{"compound": "Au1 In1 S3", "space_group": "Cc, #9", "system": "-0.75% biaxial strain in the (001) plane", "method": "GGA-PBEsol", "strain energy [meV/atom]": 0.663, "mean in-plane normal stress in the tension-positive convention [GPa]": -0.391}